Relaxed structures from a DFT study of an O vacancy near the interface of SiO2 on GaN(1-100)

They can include metastable forms and reference structures, such as a clean host or a free molecule. Learned potentials proposed many of the starting structures, and made any amorphous part.

A periodic cell (Ga160H8N160O139Si70, charge +1, net moment 1 μB), relaxed in HSE06:
537
Lattice="12.7344 10.3688 0 -12.7344 10.3688 0 -0.7418 0.9081 25.2844" pbc="T T T"
N -1.846 4.705 0.427
N -1.854 15.079 0.409
Ga -1.835 2.731 0.606
N 4.556 4.825 0.619
Ga 1.386 8.046 0.61
N 10.849 9.89 0.644
N -11.274 10.029 0.604
N 1.459 10.037 0.606
Ga -1.835 13.103 0.6
N 4.567 15.204 0.626
Ga 1.387 18.408 0.615
Ga 1.399 2.789 0.69
N -5.025 4.61 0.703
N 1.386 4.742 0.675
Ga -1.807 7.941 0.669
Ga -5 8.018 0.707
Ga 7.726 8.013 0.696
N -1.888 9.894 0.664
Ga 1.401 13.162 0.694
N -5.041 14.975 0.684
N 1.389 15.115 0.676
Ga -1.814 18.302 0.655
Ga 4.542 8.046 0.793
Ga -8.187 8.052 0.811
N -8.116 10.007 0.834
N 4.618 10.005 0.827
Ga -8.149 13.239 0.808
Ga 4.59 13.246 0.808
N -5.04 9.988 0.912
N 7.694 9.984 0.904
Ga -5.011 13.064 0.946
Ga 7.728 13.064 0.945
Ga -0.218 0.236 1.502
Ga -0.255 5.425 1.481
Ga -0.217 10.611 1.505
Ga -3.413 15.73 1.536
Ga -0.261 15.791 1.471
N -0.228 2.186 1.578
Ga -3.402 5.364 1.555
Ga 6.154 5.42 1.642
Ga 2.96 5.475 1.595
N -3.396 7.312 1.637
N -0.188 7.377 1.596
N -0.229 12.561 1.578
Ga 2.964 15.844 1.598
N -3.404 17.68 1.625
N -0.196 17.744 1.587
Ga -6.571 5.423 1.654
N -6.58 7.367 1.692
N 2.914 7.418 1.672
N 6.147 7.363 1.682
Ga -9.751 10.646 1.698
Ga -3.392 10.584 1.733
Ga 2.985 10.648 1.694
Ga 9.342 10.579 1.725
N -3.337 12.529 1.728
N 9.4 12.524 1.731
N -9.76 12.595 1.689
N 2.98 12.599 1.689
N 2.914 17.787 1.677
Ga -6.591 10.633 1.844
Ga 6.142 10.631 1.837
N -6.629 12.571 1.837
N 6.111 12.572 1.836
N -0.232 15.155 3.35
Ga -0.225 2.821 3.421
N -3.386 4.773 3.425
N -0.231 4.784 3.356
N 2.968 4.807 3.436
Ga -0.203 8.007 3.431
N -0.207 9.972 3.381
Ga -0.225 13.192 3.419
N -3.392 15.144 3.412
N 2.972 15.177 3.438
Ga -0.206 18.373 3.425
N -0.207 20.338 3.377
Ga -3.363 2.82 3.527
Ga 2.963 2.851 3.508
Ga -9.795 8.021 3.507
Ga -6.577 7.996 3.53
Ga -3.385 7.971 3.475
Ga 2.94 8.022 3.501
Ga 6.153 7.995 3.52
Ga 9.346 7.968 3.465
N -3.385 9.929 3.533
N 9.352 9.927 3.525
N -9.77 9.979 3.505
N 2.966 9.98 3.501
Ga -3.366 13.191 3.523
Ga 2.967 13.22 3.507
N -6.587 15.168 3.487
N 6.153 15.168 3.496
N -6.587 9.946 3.616
N 6.148 9.945 3.61
Ga -6.59 13.219 3.61
Ga 6.15 13.218 3.611
Ga 1.351 5.427 4.344
Ga -1.793 15.787 4.343
Ga 1.351 15.795 4.341
N -1.773 2.179 4.417
N 1.354 2.203 4.386
Ga -4.966 5.419 4.396
Ga -1.789 5.418 4.353
Ga 4.544 5.44 4.4
N -8.196 7.385 4.429
N -4.973 7.364 4.427
N -1.777 7.368 4.394
N 1.356 7.379 4.417
N 4.537 7.385 4.425
N 7.759 7.365 4.418
Ga -11.383 10.615 4.375
Ga -1.772 10.592 4.385
Ga 1.354 10.617 4.374
Ga 10.962 10.59 4.383
N -1.775 12.55 4.412
N -4.963 12.555 4.449
N 1.356 12.574 4.382
Ga -4.971 15.789 4.385
Ga 4.548 15.808 4.405
N -1.781 17.737 4.387
N 1.352 17.747 4.414
Ga -8.196 10.614 4.463
Ga -4.966 10.595 4.459
Ga 4.54 10.613 4.459
Ga 7.77 10.594 4.454
N -8.201 12.569 4.462
N 4.538 12.569 4.461
N 7.776 12.554 4.453
Ga -1.788 2.828 6.243
Ga 1.364 2.834 6.224
N -4.967 4.784 6.239
N -1.792 4.784 6.207
N 1.366 4.79 6.197
N 4.558 4.794 6.24
Ga -1.776 8.007 6.237
N -11.364 9.972 6.218
N -1.78 9.961 6.227
N 1.371 9.973 6.216
N 10.955 9.962 6.226
Ga -1.79 13.197 6.236
Ga 1.366 13.203 6.22
N -4.971 15.153 6.228
N -1.795 15.155 6.197
N 1.367 15.16 6.195
N 4.564 15.163 6.244
Ga -1.777 18.376 6.231
Ga -8.186 8.015 6.27
Ga -4.973 8.007 6.263
Ga 1.373 8.016 6.252
Ga 4.546 8.016 6.265
Ga 7.76 8.008 6.254
N -8.188 9.966 6.28
N -4.973 9.96 6.282
N 4.548 9.967 6.276
N 7.764 9.961 6.278
Ga -8.183 13.209 6.278
Ga -4.966 13.199 6.271
Ga 4.556 13.209 6.276
Ga 7.773 13.198 6.277
Ga 1.372 18.385 6.251
Ga 2.952 5.431 7.141
N 2.954 12.564 7.149
Ga -6.568 15.795 7.145
Ga -3.375 15.789 7.147
Ga -0.215 15.794 7.146
Ga 2.954 15.8 7.139
N -0.211 2.191 7.17
Ga -3.371 5.418 7.16
Ga -0.212 5.425 7.154
N -6.584 7.376 7.171
N -3.365 7.37 7.162
N -0.196 7.377 7.209
N 2.954 7.383 7.204
N 6.15 7.377 7.164
Ga -9.785 10.608 7.167
Ga -6.582 10.605 7.164
Ga -3.367 10.603 7.158
Ga -0.203 10.604 7.159
Ga 2.95 10.609 7.162
Ga 6.154 10.606 7.16
Ga 9.368 10.603 7.158
N -9.786 12.564 7.158
N -6.572 12.563 7.165
N -3.374 12.56 7.181
N -0.212 12.56 7.158
N 6.167 12.564 7.168
N 9.364 12.561 7.193
Ga 6.17 15.794 7.155
N -3.367 17.742 7.154
N -0.198 17.747 7.204
N 2.953 17.753 7.204
Ga -0.203 20.972 7.161
Ga -0.215 2.835 8.994
N -3.367 4.782 9.008
N -0.211 4.791 9.002
N 2.957 4.793 8.978
Ga -6.584 8.014 9.007
Ga -3.355 8.014 8.989
Ga 6.149 8.016 8.999
N -9.774 9.97 8.998
N -6.585 9.964 8.988
N -3.372 9.97 8.992
N -0.199 9.964 8.993
N 2.96 9.97 8.992
N 6.152 9.967 8.984
N 9.364 9.973 8.993
Ga -9.772 13.204 8.978
Ga -6.564 13.208 8.989
Ga -3.382 13.202 9.017
Ga -0.217 13.205 8.982
Ga 2.967 13.206 8.969
Ga 6.174 13.209 8.993
Ga 9.358 13.201 9.032
N -6.559 15.162 8.986
N -3.373 15.153 8.991
N -0.215 15.163 8.992
N 2.963 15.164 8.975
N 6.183 15.162 8.999
Ga -3.358 18.385 8.982
N -0.197 20.333 8.996
Ga -0.174 8.015 9.059
Ga 2.96 8.024 9.056
Ga -0.176 18.383 9.054
Ga 2.962 18.392 9.057
N 1.373 2.178 9.892
Ga -4.953 5.405 9.941
Ga 4.566 5.441 9.869
Ga 1.378 5.452 9.919
N -4.961 7.357 9.863
N 7.77 7.361 9.854
Ga -11.35 10.578 9.943
Ga -8.178 10.593 9.91
Ga -4.989 10.622 9.87
Ga -1.781 10.61 9.91
Ga 1.384 10.583 9.934
Ga 4.556 10.595 9.902
Ga 7.746 10.623 9.87
Ga 10.956 10.607 9.913
N 1.377 12.549 9.864
N -8.164 12.554 9.87
N -4.986 12.579 9.942
N -1.792 12.571 9.943
N 4.574 12.556 9.868
Ga -4.959 15.776 9.922
Ga -1.8 15.781 9.949
Ga 1.377 15.822 9.907
Ga 4.568 15.808 9.876
N -1.777 17.736 9.95
N -1.785 2.201 9.969
Ga -1.792 5.41 9.961
N -8.178 7.39 9.981
N -1.774 7.364 9.959
N 4.556 7.392 9.975
N 7.751 12.581 9.955
N 1.407 7.398 10.085
N 1.406 17.769 10.08
Ga -4.95 8.034 11.644
Ga 7.78 8.035 11.636
Ga 1.388 13.24 11.64
Ga 1.391 2.869 11.667
N 1.373 4.832 11.739
N 4.573 4.807 11.673
N -8.194 9.961 11.734
N -5.002 9.977 11.67
N -1.777 9.957 11.729
N 4.54 9.965 11.723
N 7.731 9.98 11.67
N 10.963 9.956 11.731
Ga -8.165 13.219 11.664
Ga 4.566 13.214 11.665
N 1.371 15.203 11.719
N 4.579 15.17 11.681
Ga -1.773 2.846 11.807
N -4.923 4.776 11.812
N -1.803 4.792 11.823
Ga -8.147 8.024 11.841
Ga -1.767 8.01 11.775
Ga 4.586 8.031 11.833
N -11.339 9.934 11.771
N 1.391 9.938 11.759
Ga -5.003 13.206 11.796
Ga -1.781 13.22 11.78
Ga 7.728 13.202 11.811
N -4.938 15.149 11.78
N -1.823 15.169 11.808
Ga -1.772 18.373 11.768
Ga 1.418 8.021 12.012
Ga 1.42 18.379 12.008
N -9.763 12.604 12.544
N 2.963 12.601 12.524
N -6.473 7.331 12.607
N 6.258 7.34 12.603
Ga -3.402 10.588 12.587
Ga 9.332 10.576 12.586
N -3.386 12.52 12.635
N -0.149 12.522 12.621
Ga -6.572 15.753 12.636
Ga 2.996 15.776 12.647
N -3.409 17.795 12.645
N -0.149 2.14 12.701
Ga 3.006 5.425 12.652
N -3.403 7.421 12.654
Ga -6.585 10.544 12.663
Ga 6.142 10.548 12.656
Ga -9.759 10.616 12.726
Ga -0.193 10.553 12.695
Ga 2.968 10.62 12.712
N -6.621 12.51 12.709
N 6.108 12.511 12.726
N 9.35 12.512 12.653
Ga -0.205 15.738 12.746
Ga 6.162 15.743 12.655
Ga -0.19 20.899 12.707
Ga -3.366 5.445 12.82
Ga -0.197 5.376 12.767
Ga -3.395 15.811 12.807
N -0.234 7.327 12.915
N -0.236 17.695 12.902
N 3.112 7.386 13.093
N 3.113 17.735 13.097
H -3.37 12.792 13.618
H 9.343 12.784 13.635
O 2.954 4.47 14.162
Si -6.352 7.961 14.249
Si 6.381 7.973 14.246
O -6.628 9.53 14.184
O 6.109 9.543 14.18
O -3.58 9.781 14.183
O 9.187 9.778 14.19
H -9.858 10.297 14.212
H 2.885 10.29 14.194
Si 2.916 13.237 14.164
Si -9.763 13.256 14.175
O -6.705 14.785 14.166
O 2.919 14.821 14.154
O 6.033 14.772 14.191
Si -3.512 18.551 14.249
Si 0.132 2.79 14.297
O -0.146 4.354 14.29
Si -3.514 8.192 14.252
O -0.215 9.619 14.269
Si 0.058 13.14 14.25
Si -6.918 13.215 14.31
Si 5.778 13.206 14.329
O -0.18 14.718 14.253
O -0.236 19.977 14.288
Si -0.583 8.087 14.514
Si -0.587 18.431 14.507
O -3.141 5.033 14.61
O -3.367 15.415 14.591
O -8.393 12.732 14.827
O 1.529 12.691 14.794
O 4.296 12.726 14.821
O 1.597 2.36 14.861
O -7.512 7.068 14.937
O 5.214 7.092 14.936
Si 3.646 7.518 14.864
O -4.895 7.594 14.885
O 7.833 7.616 14.887
O -2.128 7.774 14.941
Si 3.646 17.84 14.866
O -2.13 18.113 14.934
O -1.049 12.3 15.064
O -0.846 1.952 15.296
O -5.977 12.545 15.404
O 6.694 12.526 15.444
O -9.026 8.907 15.663
O 3.716 8.948 15.671
O 0.151 17.717 15.745
O 2.835 6.502 15.818
O 0.146 7.386 15.767
O 2.852 16.824 15.831
Si -3.276 4.782 16.183
Si -3.44 15.091 16.161
O -4.689 4.099 16.487
O -2.437 13.885 16.53
Si -1.409 12.681 16.585
O -4.892 14.549 16.603
Si -1.336 2.353 16.741
O -2.135 3.702 16.732
Si -5.519 13.1 16.848
Si 7.358 13.065 16.797
O 8.416 11.883 17.048
O -3.119 16.248 17.242
O -3.13 5.952 17.27
Si -8.824 9.153 17.262
Si 3.909 9.203 17.275
O -4.58 11.885 17.273
O -0.063 13.162 17.32
Si 2.79 6.468 17.443
Si 0.102 7.613 17.379
O -2.018 11.401 17.351
Si 0.088 17.911 17.36
Si 2.78 16.781 17.458
O 0.413 19.491 17.546
O 0.417 9.183 17.563
O -9.926 10.298 17.612
O 2.802 10.327 17.637
O 10.872 11.464 17.567
O 1.253 6.608 17.925
O 3.635 7.747 17.948
O 1.237 16.922 17.921
O -9.153 7.727 17.96
O -7.446 9.597 17.999
O 5.29 9.663 18.012
O -6.614 13.325 18.002
O 3.428 5.137 18.102
O 6.452 13.295 18.089
O 3.446 15.484 18.138
O -1.233 7.316 18.218
Si -3.377 11.491 18.221
Si 9.369 11.46 18.237
O -1.253 17.647 18.194
Si -11.28 9.964 18.413
Si 1.448 10.018 18.468
Si -2.627 16.906 18.622
Si -2.611 6.602 18.655
Si 0.375 2.513 18.8
O 1.573 3.52 18.792
O 9.007 10.035 18.778
Si 0.43 12.906 18.832
O -3.68 10.081 18.867
O -11.967 11.363 18.857
O 0.795 11.356 19.032
O 1.696 13.819 19.066
O -3.789 17.903 19.133
O -3.786 7.569 19.169
Si 3.027 4.083 19.258
O -3.228 12.672 19.312
O 4.221 13.206 19.294
Si 3.144 14.395 19.306
O 9.374 12.618 19.364
O -8.694 13.222 19.414
Si -7.098 12.943 19.486
Si 5.79 12.944 19.513
Si -7.126 9.846 19.596
Si 5.627 9.869 19.611
O -0.823 2.989 19.712
O 1.848 9.046 19.668
O 1.811 19.475 19.697
Si 8.548 8.912 19.839
O -6.801 11.406 19.808
O -2.303 5.637 19.945
Si -4.178 8.953 19.881
O 6.062 11.403 19.86
O -0.707 13.332 19.877
O -2.339 15.971 19.931
O 6.939 8.996 20.046
O -5.794 9.034 20.062
Si -2.171 2.416 20.451
O -8.431 9.523 20.519
O 4.314 9.582 20.529
Si -2.1 12.794 20.467
O 2.912 4.742 20.72
O -6.379 13.771 20.681
O 6.397 13.823 20.733
Si -9.837 8.764 20.83
Si 2.912 8.801 20.836
O 3.175 15.016 20.788
O 3.304 7.258 20.905
O 10.94 11.311 20.936
O 3.25 17.575 20.853
O -1.855 11.301 20.991
O -4.624 15.687 21.131
O -4.57 5.352 21.163
O 5.365 5.721 21.183
O 9.431 9.154 21.188
O 5.476 16.227 21.22
Si -2.973 5.126 21.339
O -3.322 9.122 21.258
Si -3.018 15.457 21.321
O -2.624 3.538 21.49
Si 3.776 5.867 21.497
O -2.664 13.886 21.505
Si -6.098 15.129 21.512
Si 6.683 15.189 21.545
Si 3.871 16.262 21.506
O -0.682 9.002 21.785
Si -2.023 9.93 21.823
O -0.677 19.373 21.772
Si -2.009 20.306 21.789
O 2.053 9.166 22.14
O -10.679 9.114 22.151
O -2.385 5.786 22.721
O -2.432 16.16 22.69
Si 0.579 9.303 22.796
Si 0.581 19.652 22.8
O 3.414 5.777 23.083
O -12.406 10.873 23.112
O 0.316 10.888 23.119
O -6.066 15.031 23.134
O 3.478 16.189 23.084
O 6.692 15.06 23.163
O -2.199 10.429 23.34
O 10.527 10.47 23.287
O -4.522 11.044 23.841
O 8.209 11.041 23.833
O -7.306 11.072 23.899
O 5.426 11.077 23.892
O -10.103 11.253 23.852
O 2.627 11.266 23.853
O -4.496 16.957 23.937
O -4.467 6.6 23.953
Si -2.863 6.473 24.124
O -7.111 6.818 24.136
O 5.592 6.78 24.09
Si -2.89 16.841 24.098
O 0.548 8.442 24.155
Si -5.865 16.199 24.232
O 0.53 18.799 24.16
Si -5.841 5.856 24.261
Si 4.004 6.597 24.346
Si -2.993 11.408 24.308
Si 9.736 11.413 24.296
Si -11.635 11.651 24.272
Si 1.094 11.664 24.27
O -2.657 2.607 24.373
O 0.786 2.843 24.371
O -2.304 7.929 24.39
O -2.649 12.969 24.378
O 0.788 13.225 24.375
Si 4.033 16.991 24.364
O -2.34 18.306 24.362
O -9.263 8.099 24.527
O 3.461 8.079 24.515
H -5.696 8.727 24.477
H 7.006 8.712 24.466
Si -8.704 11.665 24.512
Si 4.028 11.671 24.508
Si -5.875 11.539 24.555
Si 6.857 11.54 24.55
O -8.666 13.258 24.55
O 4.077 13.264 24.552
O -5.787 13.111 24.666
O 6.955 13.112 24.664
H 0.675 5.988 24.995
H 0.681 16.356 24.995
